First-principles data

Formula, Symmetry, Method, Static k value
rhombohedral ordered Mg0.8Zn0.2S, R3m, r²SCAN, 6.8